crystal, symmetry, case, functional, result
Si2GeN4, P2_1/m, "ε = +2% along [010], all other strain components zero", GFN1-xTB (tight binding), minimum optical phonon frequency ω_min at the Γ point (imaginary modes negative) 111.0 cm^-1
ScAl3N4, Pm-3m, "ε = +3% along [110], all other strain components zero", PET-MAD-S 1.6 (machine-learned potential), minimum optical phonon frequency ω_min at the Γ point (imaginary modes negative) 236.3 cm^-1
PbFCl-type YOCl, -, -, PBE, minimum optical phonon frequency ω_min at the Γ point (imaginary modes negative) 83.36 cm^-1
Cs3RbF4, Cmmm, -, PBE, minimum optical phonon frequency ω_min at the Γ point (imaginary modes negative) 41.85 cm^-1
TiO2, P42/nmc, at 8 GPa, PET-MAD-S 1.6 (machine-learned potential), minimum optical phonon frequency ω_min at the Γ point (imaginary modes negative) -96.51 cm^-1
SnGeSeTe, Pmc2_1, -, LDA, minimum optical phonon frequency ω_min at the Γ point (imaginary modes negative) 14.59 cm^-1
LaBiS3, P3m1, -, PET-OMat-S (machine-learned potential), minimum optical phonon frequency ω_min at the Γ point (imaginary modes negative) 50.56 cm^-1
Ga2AlAs3, Imm2, under uniaxial strain of -1.6% in the [010] direction, GFN1-xTB (tight binding), minimum optical phonon frequency ω_min at the Γ point (imaginary modes negative) 59.72 cm^-1
Al4As3Sb, R3m, "+2% biaxial strain in the (0001) plane, other dimensions held", PET-OMAD-S (machine-learned potential), minimum optical phonon frequency ω_min at the Γ point (imaginary modes negative) 49.17 cm^-1
Ca3Ga2O5Cl2, I4/mmm, -, PBE+D3(BJ), minimum optical phonon frequency ω_min at the Γ point (imaginary modes negative) -64.94 cm^-1
HfZrW2Cr2, Imm2, -, SevenNet-0 (machine-learned potential), minimum optical phonon frequency ω_min at the Γ point (imaginary modes negative) 64.80 cm^-1
anti-Ruddlesden-Popper Ca4Sb2O, I4/mmm, on the lattice of Ca4Bi2O, r2SCAN+rVV10, minimum optical phonon frequency ω_min at the Γ point (imaginary modes negative) 47.71 cm^-1
PdNiIn2Sn4, P-3m1, -, SevenNet-l3i5 (machine-learned potential), minimum optical phonon frequency ω_min at the Γ point (imaginary modes negative) 33.52 cm^-1
SnSi3CGe3, Pmm2, -, GFN1-xTB (tight binding), minimum optical phonon frequency ω_min at the Γ point (imaginary modes negative) 49.08 cm^-1
Ru, -, -, MACE-MPA-0 (machine-learned potential), minimum optical phonon frequency ω_min at the Γ point (imaginary modes negative) 180.3 cm^-1
VTa5C6, P-3m1, -, PET-OMAD-S (machine-learned potential), minimum optical phonon frequency ω_min at the Γ point (imaginary modes negative) 71.55 cm^-1
InSbSe3, R3m, "+1.5% biaxial strain in the (0001) plane, other dimensions held", rVV10, minimum optical phonon frequency ω_min at the Γ point (imaginary modes negative) 40.24 cm^-1
TeMoO6, Pmm2, -, SevenNet-l3i5 (machine-learned potential), minimum optical phonon frequency ω_min at the Γ point (imaginary modes negative) -221.4 cm^-1
alpha-PtO2, P-3m1, -, LDA, minimum optical phonon frequency ω_min at the Γ point (imaginary modes negative) 522.8 cm^-1
double perovskite Ba2CaTeO6, -, -, PBE, minimum optical phonon frequency ω_min at the Γ point (imaginary modes negative) -57.20 cm^-1; average high-frequency dielectric constant 3.968
Li2NaPb, Fm-3m, -, MACE-MPA-0 (machine-learned potential), minimum optical phonon frequency ω_min at the Γ point (imaginary modes negative) 124.8 cm^-1
MoCuAl10, R-3, -, EAM (force field), minimum optical phonon frequency ω_min at the Γ point (imaginary modes negative) 61.95 cm^-1
fluorite-type NiSi2, -, at 4.5 gigapascals, PBEsol, minimum optical phonon frequency ω_min at the Γ point (imaginary modes negative) 330.2 cm^-1
Mg2H2SiO5, Imm2, -, MACE-MPA-0 (machine-learned potential), minimum optical phonon frequency ω_min at the Γ point (imaginary modes negative) 84.32 cm^-1